At the r2SCAN ΔSCF on r2SCAN+rVV10 geometries level, an F atom (bonded to Hf of the surface; F-surface Hf 2.01 Å) of reacted NF3 (split into NO (with O from the slab, with no bond to the surface) and 3 × F (on Hf)) on fluorinated (001) surface of monoclinic HfO2 with a bridging F coverage of 7.6 nm⁻² (coverage 0.95 per nm²) (remark: not checked against measurements; one of several forms of this termination; the surface is metastable, as it has a lower form; other products may be lower) shows a chemical shift ΔEb of the fluorine 1s binding energy relative to fluorine bonded to nitrogen in NF3 vapour of -5.03 eV, an initial-state term of ΔEB(F 1s) relative to F attached to N in NF3 gas of -2.80 eV and a screening contribution to the F 1s binding energy shift with respect to F bound to N in gaseous NF3 of -2.23 eV.